We ran DFT (r2SCAN) on AgBS2 [#12] (on the lattice of AgBSe2) and found that its lowest optical-branch frequency at the BZ center (negative for an imaginary mode) is 59.74 cm⁻¹.
When Zr4Si2CN [#164] (-1.5% biaxial strain in the (0001) plane) is calculated with MACE-MPA-0 (machine-learned potential), the lowest optical-branch frequency at the BZ center (negative for an imaginary mode) is 83.45 cm⁻¹.
When L12 CuAu3 (-4.5% uniaxial strain along [111]) is calculated with DFT (r2SCAN), the lowest optical-branch frequency at the BZ center (negative for an imaginary mode) is 69.38 cm⁻¹.
When Ru6WNbSi4 [#139] (-1% uniaxial strain along [001]) is calculated with PET-OMAD-S (machine-learned potential), the lowest optical-branch frequency at the BZ center (negative for an imaginary mode) is 66.95 cm⁻¹.
We ran DFT (PBEsol) on TaMoO4 [#113] and found that its lowest optical-branch frequency at the BZ center (negative for an imaginary mode) is 105.2 cm⁻¹.
When ZnNiY2 [#123] is calculated with DFT (PBEsol), the lowest optical-branch frequency at the BZ center (negative for an imaginary mode) is 95.27 cm⁻¹.
When L12 Cu3Pd [#221] (at 3 GPa) is calculated with PET-OMAD-S (machine-learned potential), the lowest optical-branch frequency at the BZ center (negative for an imaginary mode) is 151.0 cm⁻¹.
We ran DFT (PBEsol) on tantalum monophosphide [#109] (-0.8% uniaxial strain along [110]) and found that its lowest optical-branch frequency at the BZ center (negative for an imaginary mode) is 144.3 cm⁻¹.
We ran Stillinger-Weber (force field) on ordered HgSe0.25Te0.75 [#6] and found that its lowest optical-branch frequency at the BZ center (negative for an imaginary mode) is 38.54 cm⁻¹.
When Ag3Ni2Zr [#191] is calculated with DFT (PBEsol), the lowest optical-branch frequency at the BZ center (negative for an imaginary mode) is -76.85 cm⁻¹.
We ran DFT (r2SCAN) on MoFe2GaN [P4/mmm] and found that its lowest optical-branch frequency at the BZ center (negative for an imaginary mode) is 103.5 cm⁻¹.
We ran DFT (PBEsol) on PdScAs [#216] and found that its lowest optical-branch frequency at the BZ center (negative for an imaginary mode) is 182.5 cm⁻¹ and its signed birefringence (nε − nω) is 0.000.